First-principles data

According to B3LYP-D4/C-PCM, aqueous Si-O scission with H₃PO₄ as the etching species (Si(OSiH₃)F₂-OSiH₃ cluster for SiO₂) (with 4 extra explicit water molecules and 1 M etchant, via an associative route) (remark: this method missed its lab check) has a Gibbs energy rise at 25 °C (between the two points that set ωB97M-V's barrier) of 52.1 kJ/mol.

At the optB88-vdW//rev-vdW-DF2 level, the reaction CoCp2(g) + 10/3 SiH2Cl2(g) → CoSi2(s) + 2/3 CpH(g) + 4/3 SiHCl3(g) + 10/3 C2H2(g) + H2(g) + 8/3 HCl(g) (remark: this method missed its lab check, putting depositions too far uphill) shows an electronic reaction energy of 7.09 eV, a reaction free energy with each gas at 1 bar (200 °C) of 3.65 eV, a reaction free energy with each gas at 1 bar (300 °C) of 3.00 eV and a reaction free energy with each gas at 1 bar (400 °C) of 2.35 eV.

According to HSE06 on r2SCAN geometries, a Zn atom (bonded to 4 O; 3.69 Å from the defect) at an O vacancy (charge +2; the missing O was bonded to 2 Ga and 2 Zn; nearest metals Ga at 2.1 Å, Zn at 2.2 Å, Ga at 2.4 Å, Ga at 3.5 Å and Zn at 3.5 Å) in Ga-Zn-O in the amorphous phase (Ga:Zn at. ratio 2:1) (remark: such values missed their lab check; a learned potential made the glass; includes a lasting rearrangement of the glass) has a quadrupole coupling C_Q of ⁶⁷Zn of 14.9 MHz.

At the r2SCAN+rVV10 level, the reaction O-H* + SiH3(NiPr2) → O-SiH3* + HNiPr2 (first ligand exchange) on TiN(111) surface with every next-layer N site taken by O and H bound to one O in three (lateral cell area of 0.93 nm²) (remark: this method missed its lab check on barriers) shows an activation barrier (from the adsorbed state) of 0.37 eV, a transition-state energy (relative to the separated reactants) of -0.59 eV, a reverse barrier (from an intermediate) of 0.68 eV and an overall barrier (largest rise from any state to a later one, desorption included) of 0.59 eV.

According to RPBE ΔSCF on r2SCAN+rVV10 geometries, a Hf atom (in C14H20HfO; bonded to O, H and 7 C, and to Mo of the surface) of reacted Hf(MeCp)2Me(OMe) (rearranged) on clean Mo(110) surface (θ = 0.65 nm⁻²) (remark: not checked against measurements; other products may be lower; less sure for a transition metal in a compound) has a core-level Hf 4f7/2 binding-energy shift (relative to Hf bonded to O and 11 C in gaseous Hf(MeCp)2Me(OMe), after adding the adsorbate-free surface's work function) of -0.93 eV.

According to DD-PBE0 on r2SCAN geometries, a single Ag impurity in hydrogenated a-SiC with 42% H (Fermi energy at midgap) (remark: not checked against measurements; the glass is a bond-switching model; no lower charge was tried) has a most stable charge state of -1 e.

According to r2SCAN on HSE06 geometries, Ta on Zr's site next to interstitial O in monoclinic ZrO2 [P21/c] (charge 0, spin 1/2, about C1 symmetry, nucleus: O with 3 Zr at 2.06 to 2.12 Å, 4.4 Å from the atom with the most spin) (remark: this charge is never the stable one) has a quadrupole coupling eQVzz/h of ¹⁷O of -0.68 MHz and a net spin on the atom (in its Voronoi cell) of 0.021 electrons.

At the PBEsol on HSE06 geometries level, the Sc-Li pair (Sc_{Hf}–Liᵢ) in m-hafnium oxide (charge +1, spin 1/2, about C1 symmetry, nucleus: O with 3 Hf at 2.03 to 2.18 Å, 2.79 Å from the atom with the most spin) (remark: the sign means little, as η is near 1) shows a quadrupole coupling eQVzz/h of ¹⁷O of 1.00 MHz.

At the HSE06 on r2SCAN geometries level, tin interstitial in amorphous Si₂N₂O (Fermi energy at midgap) (remark: not checked against measurements; a learned potential made the glass; no lower charge was tried; the guest binds to a flaw of the glass in some cells) shows a most stable charge state of 0.00 e.

At the PBEsol on r2SCAN+rVV10 geometries level, a polar orthorhombic Hf₀.₅Zr₀.₅O₂(111) thin film (space group Pca2_1) with platinum (111) top and bottom electrodes shorted together (6 cation planes thick, ordered alloy, fcc Pt strained to fit the film, abrupt single-domain model, polarization counted from cubic fluorite, with 1/2 N added for each outermost cation at its top interface, polarized away from the top interface) (remark: not checked against measurements; an electrode reconstructed; an electrode reconstructed in the reference capacitor; includes any change in the interface's reconstruction) shows an energy change from the stoichiometric interface (relative to N2 at 0 K, uncorrected) of 0.85 eV per N added.

According to r²SCAN, P_C–H complex near the SiO₂/4H-SiC(112̄0) interface (distance 2.1 Å from interface 1 into 4H-SiC) (remark: one site in one model; not checked against measurements) has a binding energy (positive if bound) relative to interstitial H 6.8 Å into the 4H-SiC (Fermi level at mid-gap of 4H-SiC) of 2.42 eV and a binding energy (positive if bound) relative to interstitial H 6.8 Å into the 4H-SiC (Fermi level at the CBM of 4H-SiC) of 0.65 eV.

According to r²SCAN, an O atom (bonded to 3 In; to 4 In without the defect; 2.07 Å from the defect) at interstitial H (charge -1; as a hydroxyl; nearest metals In at 2.5 Å, In at 2.5 Å, In at 2.6 Å, In at 2.9 Å and In at 2.9 Å) in In-Zn-O in the amorphous phase (In:Zn at. ratio 5:1) (remark: such values missed their lab check; a learned potential made the glass; the structure isn't a minimum in HSE06; it may ionize in a larger cell; metals trap two of the electrons, and in HSE06 such forms are almost never as stable as charge +1; includes a lasting rearrangement of the glass) has a quadrupole coupling C_Q of ¹⁷O of 5.65 MHz and a field-gradient asymmetry η of 0.12.

According to DD-RSH-CAM, K substituting for Sc (KSc) in ScAl₇N₈ [Cm, monoclinic] (ordered alloy) has a transition level above valence band (-1/-2) of 3.08 eV and a transition level below conduction band (-1/-2) of 2.92 eV.

At the HSE06 ΔSCF level, an O atom (bonded to 2 Hf at 2.01 to 2.28 Å and 1 Zr at 2.09 Å; 3.2 Å from the defect's centre; 2.9 Å into the orthorhombic Hf0.5Zr0.5O2 from the interface) at an O vacancy (charge -2; 4.5 Å into the orthorhombic Hf0.5Zr0.5O2 from the interface) in a stack of (100)-oriented orthorhombic Hf₀.₅Zr₀.₅O₂ on amorphous SiO₂ (remark: atoms' shifts narrowly missed their lab check; one small model of the interface; the alloy is an ordered stand-in) shows a core-level O 1s binding-energy shift (relative to the mean line inside the orthorhombic Hf0.5Zr0.5O2 without the defect) of -1.06 eV.

According to HSE06 ΔSCF on r2SCAN geometries, a Ga atom (with a share of the trapped electrons; neighbours O at 1.90, 1.95 and 1.97 Å; nearest metal Ga at 2.46 Å; 1.67 Å from the defect) at an O vacancy (charge 0; the missing O was bonded to 3 Ga; nearest metals Ga at 1.4 Å, Ga at 1.7 Å, Ga at 2.0 Å, Ga at 3.3 Å and Ga at 3.7 Å) in amorphous 1:4:1 indium-gallium-zinc oxide (remark: not checked against measurements; a learned potential made the glass; includes a lasting rearrangement of the glass) has a core-level Ga 2p binding-energy shift (relative to its element's mean in the defect-free film) of 0.12 eV.

At the HSE06 ΔSCF on r2SCAN geometries level, an O atom (of a hydroxyl; neighbours In at 2.11 Å (which has 5 O), In at 2.12 Å (6 O); H at 0.973 Å; 0.97 Å from the defect) at interstitial H (charge +1; as a hydroxyl; nearest metals In at 2.7 Å, In at 2.7 Å, In at 2.8 Å, Ga at 3.0 Å and Ga at 3.4 Å) in In-Ga-O in the amorphous phase (In:Ga at. ratio 1:1) (remark: a learned potential made the glass; without the cell's charged background, about 0.2 eV higher per unit of positive charge) shows a core-level O 1s binding-energy shift (relative to its element's mean in the defect-free film) of 1.17 eV.

At the ωB97M-V/SMD//B3LYP-D4 level, the aq. reaction producing GeH₂F₂ + SiH₄ from HF + GeH₂F(SiH₃) (undissociated solutes at 1 mol L⁻¹ in pure water, no explicit solvent molecules) (remark: checked against only a few measurements; the continuum hydrates HF too weakly) shows a Gibbs energy of reaction at 25 °C of -60.2 kJ/mol and an electronic energy of reaction of -52.4 kJ/mol.

At the r²SCAN level, a Zn atom (bonded to 4 O; 3.40 Å from the defect) at interstitial H (charge -1; as H on metal; nearest metals Zn at 1.6 Å, Zn at 1.6 Å, Zn at 2.8 Å, Zn at 2.9 Å and Zn at 3.2 Å) in Ga-Zn-O in the amorphous phase (Ga:Zn at. ratio 1:5) (remark: not checked against measurements; a learned potential made the glass; usually not the lowest form at this charge; includes a lasting rearrangement of the glass; without the cell's charged background, about 0.2 eV higher per unit of positive charge; with the core hole its sign may differ) shows an initial-state Zn 1s binding-energy shift (relative to its element's mean in the defect-free film) of -0.22 eV and an initial-state Zn 1s binding-energy shift (relative to the same atom without the defect) of -0.19 eV.

At the HSE06 on r2SCAN geometries level, an O atom (bonded to 1 In and 2 Ga at 1.83 to 2.12 Å) (the lower in coupling of 2 such) in amorphous In-Ga oxide (In:Ga = 1:5) (defect-free, quenched sample 7) (remark: such values missed their lab check; a learned potential made the glass) shows a quadrupole coupling C_Q of ¹⁷O of 5.42 MHz.

At the r²SCAN level, a Ga atom (bonded to 4 O; 3.41 Å from the defect) at interstitial H (charge -1; as H on metal; nearest metals Ga at 1.6 Å, Ga at 2.5 Å, Zn at 2.7 Å, Ga at 2.8 Å and Zn at 3.0 Å) in Ga-Zn-O in the amorphous phase (Ga:Zn at. ratio 1:1) (remark: such values missed their lab check; a learned potential made the glass; usually not the lowest form at this charge; includes a lasting rearrangement of the glass) shows a quadrupole coupling C_Q of ⁷¹Ga of 20.1 MHz and a field-gradient asymmetry η of 0.31.

According to r2SCAN-D4/SMD//B3LYP-D4, the reaction of the F⁻ anion with SiF₃–Ge(SiH₃)₃ (model compound for SiGe) that cleaves the Si–Ge linkage in water (with 3 extra explicit water molecules and 1 M etchant, via an associative route) (remark: this method missed its lab check; in ωB97M-V/SMD it lies below a neighboring minimum, so is no barrier from that side) has a Gibbs energy of the fourth transition state relative to the separated reactants (H transfer, 25 °C) of -32.7 kJ/mol.

According to GGA-PBEsol, ruthenium dioxide (RuO₂) [P4₂/mnm, tetragonal] (rutile type, tensile loading in the [100] direction, transverse and shear stresses relaxed) (remark: past the first instability in r2SCAN) has a true tensile stress (at 17.5% tensile strain) of 30.8 GPa, a true tensile stress (at 20% tensile strain) of 36.1 GPa, a true tensile stress (at 22.5% tensile strain) of 40.8 GPa, a true tensile stress (at 25% tensile strain) of 44.4 GPa, a true tensile stress (at 27.5% tensile strain) of 46.3 GPa and a true tensile stress (at 28.8% tensile strain) of 46.6 GPa.

According to CCSD(T)//ωB97X-D3(BJ), the gas-phase dissociative ionization e⁻ + BMe2(Me-amd) → BMe2⁺ + Me-amd + 2 e⁻ (Me-amd: N,N'-dimethylacetamidinato) (remark: not checked against measurements) has a thermochemical threshold energy at 0 K of 11.23 eV.

At the DD-PBE0 on HSE06 geometries level, the Sn-Cu pair (Sn_{Si}–Cuᵢ) in alpha-quartz silica (charge 0, spin 1/2, about C1 symmetry, nucleus: Sn with 4 O at 1.96 to 2.11 Å, part of the defect and with the most spin) (remark: this charge is never the stable one; the isotropic part lacks core polarization) shows an isotropic ¹¹⁹Sn hyperfine coupling a of -15796 MHz and an axial ¹¹⁹Sn hyperfine coupling b (A∥ = a + 2b) of -232 MHz.

At the transition-state theory on HSE06//r2SCAN+rVV10 with r2SCAN+rVV10's prefactor level, In_1 on clean AlN(101̄0) (remark: the same calculation in r2SCAN+rVV10 missed its lab check on barriers) shows a rate per path of hopping in the easiest direction (25 °C) of 4e+09 s⁻¹, a rate per path of hopping in the easiest direction (100 °C) of 1.3e+10 s⁻¹ and a rate per path of hopping in the easiest direction (250 °C) of 5.3e+10 s⁻¹.

At the r²SCAN level, Zn interstitial near the interface of noncrystalline SiO₂ on noncrystalline InGaZnO₄ (model 2) (0.7 Å into the amorphous SiO2 from interface 1, bonded to 4 O at charge +2, bonded to 4 O at charge 0, Fermi level at the VBM of amorphous InGaZnO4, against hcp Zn) (remark: one site in one model; includes a wider rearrangement of the stack; not checked against measurements) shows a formation energy (charge +2) of -3.97 eV and a formation energy (charge 0) of -0.27 eV.

According to PBEsol on r2SCAN+rVV10 geometries, an unsupported 10-cation-layer slab model of the rutile (P42/mnm) TiO₂ (001) surface (2 by 2 cell, each surface having taken up 8 HF for every 84 Å²) (remark: not checked against measurements; sensitive to the arrangement of H) has a magnitude of the difference between its faces' vacuum levels of 0.03 eV.

At the r2SCAN+rVV10 level, the band of the symmetric Hf-Cl stretch of Cl bonded to Hf and In (mixed with the Hf-P stretch of P bonded to Hf and three In; one mode per cell) at the reacting site after the step HfCl4 → HfCl3* + Cl* on bare InP(110) (A_cell = 1.5 nm²) (remark: the product may have lower forms) shows a mean length of the stretching bonds of 2.337 Å.

According to r2SCAN on HSE06 geometries, Pt substituting for Si (PtSi) in 3C-silicon carbide [F4̄3m, cubic] (3C polytype, charge 0, spin 1, about Cs symmetry, nucleus: Si with 4 C at 1.84 to 1.88 Å, 3.13 Å from the atom with the most spin) (remark: the ground state is unsure; the isotropic part lacks core polarization) has an isotropic ²⁹Si hyperfine coupling a of 3.83 MHz and an axial ²⁹Si hyperfine coupling b (A∥ = a + 2b) of 0.22 MHz.

At the harmonic transition-state theory on rev-vdW-DF2 level, RuH₂(PF₃)₄_ad → RuH₂(PF₃)₃_ad + PF₃_ad on H-precovered RuAl(100) (Al-term., 13.6 H_ad/nm²) (lateral cell area: 1.61 nm²) (remark: this method missed its lab check on clean surfaces' barriers; an adsorbed state may be short-lived; it may split as it lands; only an estimate, as no saddle converged; may be too fast, as any rise to the separated fragments isn't counted) shows a log10 of the forward rate constant in s⁻¹ (200 °C) of 9.5, a log10 of the forward rate constant in s⁻¹ (300 °C) of 10.4 and a log10 of the forward rate constant in s⁻¹ (400 °C) of 11.0.

At the r2SCAN+rVV10//rev-vdW-DF2 level, the reaction SiCH3* + H* → CH4* + Si* on Si/Ti-terminated C54-TiSi2(131) (axes a < b < c) (remark: the same calculation in rev-vdW-DF2 missed its lab check) shows an activation barrier from the separately adsorbed reactants of 2.30 eV.

According to LDA, zirconium-doped wurtzite AlN (6.25% of the cation sites) with 2.08% compensating cation vacancies ((0001) film, -1% biaxial strain, Al₄₄Zr₃N₄₈ SQS cell, homogeneous polarization switching via the h-BN-like structure) (remark: the same calculation in r2SCAN+rVV10 missed its lab check; real films switch at far lower fields) has an intrinsic coercive field from the path's steepest slope (forward) of 33.0 MV/cm and an intrinsic coercive field from the path's steepest slope (backward) of 33.0 MV/cm.